According to DFT-r2SCAN, the RuSr4O6(11-20) surface (R-3c) (terminated by 2 Sr, with 2 O beneath, from the bulk band edges) has an EA of 1.6 eV.
According to DFT-HSE06, a (110)-oriented surface of Sr2YTaO6 (strontium yttrium tantalate) (I4/m) (O-terminated, with YTaO2 beneath, from the bulk band edges) has an EA of 1.1 eV.
According to DFT-HSE06, the (010) surface of Ba2LaAlSe5 (Cmc21) (ending in Se over Se, from the bulk band edges) has an EA of 4.3 eV.
At the DFT-r2SCAN level, the (100) surface of ZnBeSe2 (P-4m2) (ending in ZnSe over BeSe, from the bulk band edges) shows an EA of 2.8 eV.
At the r2SCAN+U level, the (10-1) surface of Mg2NiO3 (C2/m) (ending in Mg2NiO3 over Mg2NiO3, from the bulk band edges) shows an EA of 1.0 eV.
At the DFT-r2SCAN level, the Hf3Ca2O8(31-1) surface (C2/m) (O-terminated, with O and HfO beneath, from the bulk band edges) shows an EA of 2.1 eV.
According to DFT-HSE06, the α-gadolinium disilicate(01-1) surface (O-terminated, with O and GdO beneath, from the bulk band edges) has an EA of 0.9 eV.
According to r2SCAN+rVV10, the (0001) surface of MnPt3O8 (R-3m) (ending in 4 O over MnPt3, from the bulk band edges) has an EA of 5.9 eV.
At the DFT-r2SCAN level, the V2CuSrO7(100) surface (Pnma) (Sr-terminated, with 2 O beneath, from the bulk band edges) shows an EA of 3.5 eV.
According to DFT-HSE06, the Ga2Mg3S6(10-11) surface (R3) (terminated by half a plane of Ga, with S beneath, from the bulk band edges) has an EA of 4.0 eV.
According to r2SCAN+rVV10, the (101) surface of AgBi2F12 (P-1) (ending in F over F and F, from the bulk band edges) has an EA of 8.4 eV.
At the DFT-r2SCAN level, the Bi2SrO6(10-10) surface (P-31m) (terminated by half a plane of SrO2, with Bi beneath, from the bulk band edges) shows an EA of 5.1 eV.
According to DFT-HSE06, the (101) surface of Sr3Al2N4 (Pnna) (ending in Sr over Sr and N, from the bulk band edges) has an EA of -0.6 eV.
According to DFT-r2SCAN, the Al4BaS7(010) surface (Pmn21) (terminated by Ba (out of BaS3), with 3 S (out of BaS3) and 2 Al beneath, from the bulk band edges) has an EA of 0.9 eV.
At the DFT-r2SCAN level, the Ag2CuN4O12(001) surface (P-1) (terminated by O (out of NO), with O (out of NO), half a plane of O, N (out of NO), N, 2 O, Ag, Cu, Ag, 2 O, N, NO, 4 O, NO, O, NO and O beneath, from the bulk band edges) shows an EA of 6.2 eV.
According to DFT-r2SCAN, the (011) surface of La3Gd5O12 (I212121) (ending in GdO2 over LaGdO2, from the bulk band edges) has an EA of 0.6 eV.
At the DFT-HSE06 level, the (102) surface of Al4C2SeS (I-4) (ending in Al over Al2C2SeS, from the bulk band edges) shows an EA of 3.9 eV.
According to r2SCAN+rVV10, the InSbS(010) surface (Cm) (InSbS-terminated, with InSbS beneath, from the bulk band edges) has an EA of 4.1 eV.
At the r2SCAN+rVV10 level, a (110)-oriented surface of SiSe2 (silicon(IV) selenide) (P21/c) (Se-terminated, with Se and SiSe2 beneath, from the bulk band edges) shows an EA of 3.8 eV.
According to DFT-HSE06, the (110) surface of Y2HfO5 (Cmcm) (ending in 2 O over O, from the bulk band edges) has an EA of 1.1 eV.
At the DFT-HSE06 level, a (10-11)-oriented surface of MnPSe3 (manganese selenophosphate) (R-3) (P-terminated, with Se beneath, from the bulk band edges) shows an EA of 3.9 eV.
At the DFT-HSE06 level, a (100)-oriented surface of CuZrF6 (copper(II) hexafluorozirconate) (P-1) (terminated by half a plane of Cu, with F beneath, from the bulk band edges) shows an EA of 5.4 eV.
According to DFT-r2SCAN, the (001) surface of MgHgSi2As4 (I-4) (ending in half a plane of HgSi over 2 As, from the bulk band edges) has an EA of 4.1 eV.
According to DFT-r2SCAN, the GaPdLiF6(10-10) surface (P-31c) (terminated by LiF2 (out of LiGaF4), with GaF2 (out of LiGaF4) and Pd2F4 beneath, from the bulk band edges) has an EA of 5.5 eV.
At the DFT-HSE06 level, the Hf7CeO16(100) surface (P-1) (O-terminated, with O and 2 O beneath, from the bulk band edges) shows an EA of 2.8 eV.
At the r2SCAN+rVV10 level, the CsOH·3H2O(100) surface (P21/c) (terminated by 2 H, with OH beneath, from the bulk band edges) shows an EA of 0.5 eV.
At the r2SCAN+U level, the MnBaB2O5(100) surface (P21/c) (O-terminated, with Ba beneath, from the bulk band edges) shows an EA of 0.1 eV.
At the DFT-r2SCAN level, the (001) surface of SrBiO3 (P21/c) (ending in O over 2 Sr, from the bulk band edges) shows an EA of 2.5 eV.
At the DFT-HSE06 level, the SnZn2Se4(101) surface (I-42m) (Se-terminated, with Zn beneath, from the bulk band edges) shows an EA of 4.4 eV.
At the DFT-r2SCAN level, the Sc3SbO7(011) surface (C2221) (terminated by 3 O, with O beneath, from the bulk band edges) shows an EA of 3.1 eV.
At the r2SCAN+rVV10 level, the (100) surface of KAgSe (P4/nmm) (ending in KAgSe over KAgSe, from the bulk band edges) shows an EA of 3.0 eV.
At the DFT-HSE06 level, the (001) surface of SrZnTi2O6 (C2/c) (ending in half a plane of O over half a plane of O, Ti, O, SrZn, O, Ti, 2 O, 2 O and Ti, from the bulk band edges) shows an EA of 2.2 eV.